First-principles data

Crystal & Symmetry & Method & Remark & Mean density of states in a window of roughly ±0.4 eV centred on E$_{F}$ [states/eV per atom] \\
\hline
Ir4Rh4Zn4Al3In & P-42m & DFT (LDA) & doubtful & 0.338 \\
ordered Mo$_{0.25}$W$_{0.75}$Rh$_{2}$ & P$\bar{1}$ & BEEF-vdW & - & 0.767 \\